At the r2SCAN level, an O atom (bonded to 1 In and 2 Ga; 3.42 Å from the defect) at an O vacancy (charge +2; the missing O was bonded to 1 In and 2 Ga; nearest metals Ga at 2.4 Å, In at 2.5 Å, Ga at 2.9 Å, Ga at 2.9 Å and Ga at 3.3 Å) in amorphous In-Ga-Zn oxide (In:Ga:Zn = 1:4:1) (remark: such values missed their lab check; a learned potential made the glass) shows a ¹⁷O quadrupole coupling constant (C_Q) of 5.60 MHz and an EFG asymmetry parameter η of 0.28. According to r²SCAN+rVV10, B-substituted wurtzite GaN (16.7% cation-site substitution) ((0001) film, equibiaxial strain +3%, one SQS realization (Ga₄₀B₈N₄₈), single polarization domain) (remark: not checked against measurements) has an e33 of 1.10 C/m2, an e31 of -0.04 C/m2, an e15 of -0.02 C/m2 and a piezoelectric modulus e31,f of a laterally clamped film of -0.31 C/m2. At the r2SCAN level, clean Lu-terminated LuSi(010) surface (CrB-type structure) (slab cut with (Si) as the second layer, 0.63 Å beneath the top one, primitive surface mesh) (remark: not checked against measurements) shows a fraction of electrons reflected into a different band of 0.13. According to r²SCAN-D4//ωB97X-D3(BJ), the dissociative (e,2e) reaction of gas-phase NiCl₂(OH₂) leading to neutral NiCl(OH₂) and the Cl⁺ ion (remark: not checked against measurements; the double hybrid and the other functionals disagree) has a thermochemical threshold at 0 K of 16.69 eV. According to r²SCAN+rVV10//rev-vdW-DF2, CH₃CH₂CH* decomposition to CH₃CH₂C* + H* on the Si termination of C49-TiSi₂(021) in the a < c < b cell setting (remark: the same calculation in rev-vdW-DF2 missed its lab check) has an activation energy (E_a) relative to the adsorbed reactant state of 0.73 eV. According to r²SCAN on r²SCAN+rVV10 geometries, a Cl atom (bonded to Si, and to Rh of the surface; one of 3 alike) of intact adsorbed SiCl4 on clean Rh(111) (coverage = 1.01/nm2) (remark: at best metastable, as a reacted form is lower) has a Q_Bader of Cl (ground state) of -0.72 e, a final-state Bader charge of Cl, including the core-hole charge of -0.11 e and an increase in the adsorbate's Bader electron population with the core hole (an overestimate of the charge transfer) of 0.50. According to transition-state theory on rev-vdW-DF2//r²SCAN+rVV10, the reaction Ru(dmbd)(CO)3 → Ru(dmbd)(CO)2* + CO* (Ru(dmbd)(CO)3 = tricarbonyl(2,3-dimethylbutadiene)ruthenium) at a full inhibitor layer of pyridine (bound by pyridine → C5H4N* + ½ H2; 4.7 per nm²), less one molecule per cell, on clean Cu(111) (cell footprint 1.48 nm², gas pressure set to 10 Pa) (remark: not checked against measurements; an unconfirmed saddle; with estimated vibrations) has an Arrhenius activation energy of the surface reaction starting from the adsorbed state at 250 °C of 2.18 eV, a log10 k_fwd (k_fwd in s⁻¹, adsorbed reactant) at 250 °C of -9.9, a log10 k_r (reverse reaction, k_r in s⁻¹) at 250 °C of -1.4 and a base-10 logarithm of the per-site forward rate in s⁻¹ at 250 °C, assuming no reverse reaction of -17.9. At the r²SCAN+rVV10 level, monoclinic P21/c ZrO₂ with 3.12% cation-site Ba doping and 1.56% of O sites vacant for charge compensation (-2% biaxial strain relative to the polar phase's (001) plane, lowest-energy orientation for this phase, one Zr₃₁BaO₆₃ SQS cell) shows a mean net Bader charge of Ba of 1.53 e, a mean net Bader charge of Zr of 2.67 e and a mean net Bader charge of O of -1.34 e. At the transition-state theory on ωB97M-V//r²SCAN+rVV10 with a CCSD(T) cluster correction level, the reaction O-SiH(NMe2)2* + H2O2 → O-Si(NMe2)2(OH)* + H2O (oxidant's insertion; following O-H* + SiH(NMe2)3 → O-SiH(NMe2)2* + HNMe2; the grafted Si is bonded to one O of the surface) on α-cristobalite SiO2(101) with 4.9 single silanols per nm² (1.63 nm² cell) (remark: not checked against measurements) shows a log10 r (r in s⁻¹ per free site), from the gas phase at 1 Torr and 100 °C of -6.4, a log10 r (r in s⁻¹ per free site), from the gas phase at 1 Torr and 200 °C of -4.7, a log10 r (r in s⁻¹ per free site), from the gas phase at 1 Torr and 300 °C of -3.5, a log10 r (r in s⁻¹ per free site), from the gas phase at 1 Torr and 400 °C of -2.7, a log10 k (s⁻¹) for barrier crossing from the adsorbed state, 100 °C of -4.1 and a log10 k (s⁻¹) for barrier crossing from the adsorbed state, 200 °C of -0.4. According to rev-vdW-DF2, N₂H₄ adsorbed on the (110) face of molybdenum already covered with 2.3 cyclopentadienyl ligands per square nanometer (cell cross-section 1.75 nm^2) (remark: this method missed its lab check on clean surfaces) has a ΔE_ads (negative for stable adsorption) of -1.27 eV. According to rev-vdW-DF2, the elementary step CO* -> C* + O* on the Ru(101̄5) surface (remark: not checked against measurements) has a surface reaction energy ΔE, each adsorbate in its own cell of -0.33 eV. At the r²SCAN ΔSCF on r²SCAN+rVV10 geometries level, a Cl atom (bonded to Si of the surface) of reacted SiCl2 (split into ClSi (on Si) and Cl (on Si)) on pristine p(2×2)-reconstructed Si(100) with buckled dimers (coverage = 0.85/nm2) (remark: its lab check passed, but had no case like this; other products may be lower) shows a Cl 2p3/2 core ionization energy (relative to the vacuum level of the surface with no adsorbate, calibrated using one experimental peak) of 204.03 eV. At the HSE06 on r²SCAN geometries level, a Zn atom (bonded to 4 O; 2.44 Å from the defect) at interstitial H (charge +1; as a hydroxyl; nearest metals Zn at 2.4 Å, Zn at 2.6 Å, Zn at 2.6 Å, In at 2.7 Å and In at 2.8 Å) in a-In-Zn-O (cation ratio In:Zn = 1:2) (remark: such values missed their lab check; a learned potential made the glass) shows a ⁶⁷Zn quadrupole coupling constant (C_Q) of 34.6 MHz. According to r2SCAN, a Ga atom (bonded to 4 O; 3.77 Å from the defect) at interstitial H (charge +1; as a hydroxyl; nearest metals Ga at 2.5 Å, Zn at 2.5 Å, Zn at 2.7 Å, Ga at 2.7 Å and Ga at 2.8 Å) in InGaZnO₄ with an amorphous structure (remark: such values missed their lab check; a learned potential made the glass; includes a lasting rearrangement of the glass; the sign means little, as η is near 1) has a quadrupole interaction constant C_Q of the ⁷¹Ga nucleus of -16.0 MHz and an EFG asymmetry parameter η of 0.92. At the r²SCAN+rVV10//rev-vdW-DF2 level, cyclo[CH₂CH₂CH₂CHCH]* on W(110) (remark: the same calculation in rev-vdW-DF2 missed its lab check) shows a ΔE_ads (negative for stable adsorption) of -2.31 eV and an energy of formation from CH₄(g) and H₂(g) of 3.11 eV. At the r²SCAN-D4/SMD//B3LYP-D4 with 12 explicit outer waters level, the deprotonation of C₁₀H₉N₂⁺ to C₁₀H₈N₂ and H⁺ in aqueous solution (ligand, in any protonation state: 2,2′-bipyridine) (remark: the method's mean absolute error on like measurements is 2.0 log units; a structure keeps a stray imaginary mode) shows a −log K_a at 25 °C of 3.5.